Simulation summary

Within DFT (r2SCAN), an O atom (bonded to 1 In, 1 Ga and 1 Zn; 2.66 Å from the defect) at interstitial H (charge -1; as a hydroxyl; nearest metals Zn at 2.4 Å, Ga at 2.5 Å, In at 2.6 Å, In at 2.7 Å and Zn at 3.0 Å) in amorphous InGaZnO4 (cooled at 3 K/ps) (remark: not checked against measurements; a learned potential made the glass; it may ionize in a larger cell; metals trap two of the electrons, and in HSE06 such forms are almost never as stable as charge +1; includes a lasting rearrangement of the glass; without the cell's charged background, about 0.2 eV higher per unit of positive charge; with the core hole its sign may differ) is found to have an initial-state O 1s core-level binding energy shift relative to the O average in the defect-free film of 0.58 eV and a change in the atom's initial-state O 1s binding energy on introducing the defect of 0.31 eV.